PET-OMAD-S (machine-learned potential) run on rhombohedral gallium oxide Ga2O3 (No. 160) finished: average lattice thermal conductivity at 300 K = 6.826 W/m-K, κph(300 K) perpendicular to the c axis = 6.781 W/m-K, κL along the c axis at 300 K = 6.915 W/m-K, average κL at 300 K (isotopically pure) = 6.859 W/m-K [measured: Ga2O3 (β, C2/m): thermal conductivity 0.2 W/(cm K), thermal conductivity 21 W/(m K)]
MS2 run on cubic Zn-Ir-Ga compound ZnIr2Ga (No. 225), in the ZnCo2Ga lattice finished: average DOS within approximately ±0.2 eV of the Fermi level = 0.184 states/eV per atom, average Fermi velocity = 11.82 10⁵ m/s
HSE06+D3 run on triclinic Tl2H2TeSe (No. 2) finished: average distance from Te to its 9 nearest neighbors = 3.341 Å
PBEsol run on CaIrGaZn (R3m) finished: lowest optical phonon frequency at Γ (imaginary shown as negative) = 97.62 cm⁻¹, 300 K lattice-scattering resistivity in the basal plane = 22.16 uOhm cm, phonon contribution to the c-axis resistivity at 300 K = 129.1 uOhm cm, EPC constant λ = 0.596, electronic MFP λe (T = 300 K) = 4.834 nm
HSE06+D3(BJ) run on monoclinic Hf2ZrS2Se4 (No. 12) finished: computed direct gap Eg,dir = 1.192 eV, hole effective mass (harmonic mean over directions) = 0.424 m₀, Voigt–Reuss–Hill shear modulus = 32.02 GPa, Young's modulus E in the Hill approximation = 77.11 GPa, polycrystalline Poisson's ratio ν (Hill average) = 0.204
GFN1-xTB (tight binding) run on tetragonal Ta-W compound TaW7 (No. 123) (remark: without LO-TO splitting) finished: ω_max(Γ) = 251 cm⁻¹
GAM run on orthorhombic Pt-Al compound Pt5Al (No. 65) finished: formation enthalpy = -0.40 eV/atom
PBEsol run on Al4CO4 (Cmc21), +1.5% uniaxial strain along [001] finished: computed energy band gap = 3.69 eV
PET-OMAD-S (machine-learned potential) run on rhombohedral Ag3NbSeTe3 (No. 160) finished: stiffness matrix element C44 = 14.24 GPa, polycrystalline Poisson's ratio ν (Hill average) = 0.293, longitudinal acoustic velocity (polycrystalline average) = 2.516 km/s, polycrystalline transverse sound velocity = 1.360 km/s, Debye temperature from elastic constants = 144.4 K
LDA run on trigonal cesium rubidium chloride CsRb2Cl3 (No. 164) finished: Voigt–Reuss–Hill shear modulus = 9.11 GPa, Young's modulus E in the Hill approximation = 23.94 GPa, stiffness matrix element C11 = 33.55 GPa, stiffness matrix element C12 = 12.21 GPa, stiffness matrix element C13 = 18.51 GPa
SG4 run on orthorhombic Zn-Ga-Al compound Zn4GaAl (No. 47) finished: formation enthalpy = 0.02 eV/atom
r2SCAN run on tetragonal magnesium lanthanum nickel silicide MgLaNiSi2 (No. 119) finished: density = 5.018 g/cc, mean nearest-neighbour distance = 2.618 Å, cell parameter a = 4.174 Å, unit-cell parameter c = 10.57 Å, avg. NN distance at the Ni site (4 neighbors) = 2.531 Å